DFT results

Al$_{3}$Ru$_{2}$Co in P$\bar{3}$m1, no. 164
functional: r2SCAN
excess enthalpy over a mechanical mixture of Pm$\bar{3}$m RuAl and Pm$\bar{3}$m CoAl: -6.156 meV per atom